Simulation summary

* HfZrMn2Fe2P4 in C222: r2SCAN meta-GGA mean distance from Hf to its 16 nearest neighbours 2.919 Å